| compound | case | functional | remark | removal energy at the easiest site found, with any ligands taken from the surface [eV] |
|---|---|---|---|---|
| Ge(100) 2×1 with both atoms of every dimer bearing one H, and Br in place of 1.6 H per nm² | removal of one surface atom as GeBr(g), 1.28 nm² cell | rev-vdW-DF2//r²SCAN+rVV10 | not checked against measurements; an upper bound | 4.47 |
| 4.4 HF/nm² adsorbed on fluorinated α-Al2O3(0001) with an initial bridging-F coverage of 15.3 nm⁻² | removal of one surface atom as H2O(g), 1.37 nm² cell | HSE06//r²SCAN+rVV10 | not checked against measurements; a rebuilt layer, which a real surface needn't reach; an upper bound | 1.37 |